crystal; system; theory; remark; result
splitting of chemisorbed CHCHCHCHCH into adsorbed CHCHCHCCH and a hydrogen adatom on Si-terminated TaSi2(10-12); -; optB88-vdW//rev-vdW-DF2; "the same calculation in rev-vdW-DF2 missed its lab check; the surface itself rearranges"; activation barrier relative to the adsorbed reactant 0.80 eV
Pca21 ZrO2(001) capacitor with NiO2-terminated LaNiO3(001) electrodes under short-circuit boundary conditions; 8 cation planes thick, cubic perovskite LaNiO3 strained to fit the film, abrupt single-domain model, polarization counted from cubic fluorite, planes counted from the interface that the polarization points away from; r2SCAN+rVV10; "not checked against measurements; the electrode is strained by up to 5.7%; an electrode reconstructed"; "plane-resolved DOS at E = EF in cation plane no. 1 0.016 per eV per cation; plane-resolved DOS at E = EF in cation plane no. 2 0.0069 per eV per cation; plane-resolved DOS at E = EF in cation plane no. 3 0.0042 per eV per cation; plane-resolved DOS at E = EF in cation plane no. 4 0.0012 per eV per cation; plane-resolved DOS at E = EF in cation plane no. 5 0.00074 per eV per cation; plane-resolved DOS at E = EF in cation plane no. 6 0.00054 per eV per cation"